{"formula": "Cr2InS4", "sg": "I41/amd, tetragonal", "case": "Cu-on-Cr substitution (Cu_Cr), 1 out of 8", "xc": "DFT (r2SCAN)", "density of states within about 0.4 eV of the Fermi energy [states/eV per atom]": 0.298, "spin polarisation in the vicinity of the Fermi level [%]": 70.25, "net spin magnetic moment per cell [Bohr magnetons]": 22.25, "maximum local spin moment [Bohr magnetons]": 3.166}